Calculations on hexagonal CaMn₆Ge₆ (P6/mmm) with DFT (r2SCAN) yield a volume of 14.7 Å³/atom.
With r2SCAN+rVV10, we obtain for triclinic C₆H₁₇Cl₂N₃O₅Pt (P-1) a calculated least direct gap of 2.96 eV and a calculated band gap with spin-orbit coupling of 2.98 eV.
With DFT (r2SCAN), we obtain for monoclinic Sc₆ON₅ (C2/m) a calculated band gap of 0.00 eV.
Calculations on cubic NbFeCoGa (F-43m) with DFT (r2SCAN) (remark: metallic, and in good metals electrons carry most of the heat) yield a bulk over shear modulus of 1.76, a longitudinal sound speed of 5.96 km/s, a transverse sound speed of 3.38 km/s, a mean sound speed of 3.76 km/s, a Debye temperature of 474 K and a minimum lattice thermal conductivity of 1.3 W/(m K).
Calculations on monoclinic KCuCoCl₅ (C2/c) with r2SCAN+U+rVV10 shifted to the HSE06 gap yield a refractive index at 589 nm (nearly perpendicular to the bc plane) of 1.78, a refractive index at 589 nm (along b) of 1.96 and a refractive index at 589 nm (at 4° from c) of 2.31.
With DFT (r2SCAN), we obtain for rhombohedral YMg₂Pd₄Zn (R-3m) a states at the Fermi level of 0.42 per eV per atom.
Calculations on Y3CTe (Cmcm) with DFT (r2SCAN) (remark: metallic, and in good metals electrons carry most of the heat) yield a bulk over shear modulus of 1.46, a longitudinal sound speed of 4.96 km/s, a transverse sound speed of 2.97 km/s, a mean sound speed of 3.28 km/s, a Debye temperature of 341 K and a minimum lattice thermal conductivity of 0.74 W/(m K).
With r2SCAN + SOC, we obtain for TlAgTeCl6 (P312) a valence spin splitting of 4 meV, a conduction spin splitting of 77 meV and a conduction spin splitting coefficient α of 0.45 eV Å.